| crystal | symmetry | theory | result |
|---|---|---|---|
| InGa2Al2 | P4/mbm | r2SCAN | unscreened free-electron (Drude) plasma energy 9.14 eV; smallest principal Drude plasma energy ħω_p 7.94 eV; lowest plasmon frequency 13.40 eV; plasmonic quality factor −ε_1/ε_2 at 633 nm 2.7; solar absorptance of an opaque sample 10 %; visible light transmission (VLT) through a 10 nm film 9 % |
| Co2Ni5Pd2 | C2/m | r2SCAN | net spin moment 0.92 Bohr magnetons per atom |
| TlGa₂PaCl₈ | P2/m | r2SCAN+rVV10 shifted to the HSE06 gap | theoretical E_onset − E_g 0.31 eV; lowest photon energy with direct absorption coefficient α_dir ≥ 10 μm⁻¹ 2.60 eV; α_dir(589 nm) 0.00 per μm; maximum theoretical PV efficiency for a 0.5-micrometer-thick absorber (direct absorption only) 10.7 % |
| Na₃MnPu₂S₆ | C2/m | r2SCAN | average volume per atom 22.2 Å³ per atom |
| Cm₂O₂(CO₃) | Cmcm | r2SCAN | convex hull distance ΔE_hull 0.0 meV per atom; cohesive energy of the solid 6.54 eV atom⁻¹; mass density 9.11 g/cc; total magnetic moment 0.00 μB per formula unit; spin-orbit-corrected formation energy per atom -2.842 eV atom⁻¹ |
| GdTa₆Cl₁₈ | R3̄ | r2SCAN+rVV10 | depth of the opposite-spin VBM below the overall VBM 1.21 eV; absolute difference between majority- and minority-spin CBM energies 1.19 eV |
| Sn₂AsTe | R3̄m | r2SCAN+rVV10 | nearest-neighbour Sn–As distance 2.89 Å; nearest-neighbour Sn–Te distance 3.13 Å |
| Sc₂Fe₂GeSiC | Cm | r2SCAN | average Bader charge of Sc 1.63 e; average Bader charge of Fe 0.16 e; average Bader charge of Ge -1.09 e; average Bader charge of Si -0.81 e; average Bader charge of C -1.66 e |
| Ti₆NiP₂ | P6̄2m | r2SCAN | C_abs/V of a small sphere in water (400–700 nm) 14 μm²/μm³; C_abs/V of a small sphere in water (700–1350 nm) 4.1 μm²/μm³ |
| Ca₃Au₄Si₂ | C2/m | r2SCAN | unscreened free-electron (Drude) plasma energy 3.83 eV; smallest principal Drude plasma energy ħω_p 2.19 eV; lowest plasmon frequency 11.92 eV; plasmonic quality factor −ε_1/ε_2 at 633 nm 0.46; solar absorptance of an opaque sample 38 %; visible light transmission (VLT) through a 10 nm film 33 % |
| Sr₂Pd₃Au | R3̄m | r2SCAN | average Bader charge of Sr 1.34 e; average Bader charge of Pd -0.63 e; average Bader charge of Au -0.78 e |
| NASICON-type TlTi₂(PO₄)₃ | - | r2SCAN | stiffness coefficient c11 180 GPa; stiffness coefficient c12 74.2 GPa; stiffness coefficient c13 110 GPa; stiffness coefficient c33 244 GPa; stiffness coefficient c44 84.0 GPa; stiffness coefficient c14 -11.5 GPa |
| Ti₃PdPt₂ZnIn₂ | Amm2 | r2SCAN | shear modulus 61.3 GPa; E 161 GPa; Poisson's ratio 0.32; mass density 10.4 g/cc; hydrostatic bulk modulus 144 GPa; universal anisotropic index 0.27 |
| Cu2Ag3Zn4 | C2/m | r2SCAN | ħω_p 7.51 eV; root mean square (RMS) electron velocity on the Fermi surface 11.7 ×10⁵ m/s; ρλ 10.6 ×10⁻¹⁶ Ω m²; lowest Drude plasma frequency 6.65 eV; maximum plasma energy ħω_p 8.00 eV; electrical resistivity times electron mean free path (ρ·λ) for transport along the best axis 9.62 ×10⁻¹⁶ Ω m² |
| La₄SnBi₂ | I4̄2d | r2SCAN+rVV10 | absolute local spin moment on La including SOC 0.19 μB; total spin mag. moment incl. SO coupling 1.77 μB per formula unit |
| La₅AlTe₄ | I4/m | r2SCAN+rVV10 | ħω_p 2.92 eV; root mean square (RMS) electron velocity on the Fermi surface 5.02 ×10⁵ m/s; ρλ 29.5 ×10⁻¹⁶ Ω m²; lowest Drude plasma frequency 2.75 eV; maximum plasma energy ħω_p 3.24 eV; electrical resistivity times electron mean free path (ρ·λ) for transport along the best axis 24.1 ×10⁻¹⁶ Ω m² |
| Nb3V2Ru | Cmmm | r2SCAN | Ru quadrupolar coupling magnitude 64.3 MHz; Ru NQR frequency ν_NQR (highest line) 19.3 MHz |
| C₈H₁₂N₂S₂Zn₂ | Cmc2₁ | r2SCAN+rVV10 | shear modulus 16.4 GPa; E 41.6 GPa; Poisson's ratio 0.27; mass density 2.24 g/cc; hydrostatic bulk modulus 26.0 GPa; universal anisotropic index 1.8 |
| Heusler Cu₂TiIn | - | r2SCAN | E_f -0.16 eV atom⁻¹ |
| La₂MgIr₂Al | Ibam | r2SCAN | shear modulus 22.4 GPa; E 61.6 GPa; Poisson's ratio 0.37; mass density 8.96 g/cc; hydrostatic bulk modulus 79.2 GPa; universal anisotropic index 1.1 |
| K₂VCl₄F₂ | C2/m | r2SCAN+U+rVV10 shifted to the HSE06 gap | lowest photon energy with direct absorption coefficient α_dir ≥ 1 μm⁻¹ 3.64 eV; theoretical E_onset − E_g 0.63 eV; lowest photon energy with direct absorption coefficient α_dir ≥ 10 μm⁻¹ 3.95 eV; α_dir(589 nm) 0.00 per μm; maximum theoretical PV efficiency for a 0.5-micrometer-thick absorber (direct absorption only) 0.9 % |
| Sc₃CuO | Pm3̄m | r2SCAN | shear modulus 74.2 GPa; E 182 GPa; Poisson's ratio 0.23; mass density 4.41 g/cc; hydrostatic bulk modulus 111 GPa; universal anisotropic index 0.00 |
| TiTa₃O₆ | R3̄ | r2SCAN+U | Ta quadrupolar coupling magnitude 1152 MHz; Ta NQR frequency ν_NQR (highest line) 223 MHz |
| Sr₂Au₃Zn₂ | Cmcm | r2SCAN | interband imaginary permittivity ε″ at 3 eV 6.6; interband imaginary permittivity ε″ at 5 eV 4.9 |